Simulation summary

When SrAg2Zn2 (space group P4/nmm) is calculated with r2SCAN meta-GGA, the E_f is -0.2 eV per atom.